Calculated properties

α-quartz SiO₂(0001) surface with 9.7 F atoms/nm², etch step (*O)SiF3 + ClF3(g) → *OClF2 + SiF4(g) (ClF3 breaking the last Si-O back bond; once the site has reacted with 1 HF), 1.44 nm² slab model | RPBE//r²SCAN+rVV10 (remark: r2SCAN+rVV10 missed its lab check on barriers; a higher saddle may lie on the way; a lower path may exist; the saddle covers only a later part of the step; the saddle covers only part of the step) | reverse activation energy relative to the adsorbed products: 2.37 eV